Simulation summary

TASK run on Ge vacancy near the SiO2/Si0.5Ge0.5(001) interface (Si0.5Ge0.5 strained to Si), 3.3 Å into the Si0.5Ge0.5 from interface 2, at a site bonded to 2 Ge + 2 Si (remark: one site in one model; one charge is only metastable; not converged with the cell's size; the same calculation in HSE06 missed its lab check) finished: thermodynamic charge-state transition energy (+1/0) from the valence band top of Si0.5Ge0.5 = -0.19 eV